With DFT-r2SCAN, we obtain for Sc6Mg2CS (space group #225) a minimum scandium–carbon bond distance d_min of 2.24 angstrom, a minimum scandium–sulfur bond distance d_min of 2.51 angstrom and a minimum scandium–magnesium bond distance d_min of 3.36 angstrom.